Simulation summary

A neutral Ru vacancy (VRu) (site 2 of 4) in Ru2Co3Ni in Pm, #6 (36-atom supercell, referenced to the pure elements) was studied in DFT-r2SCAN, where its defect formation energy equals 1.65 eV.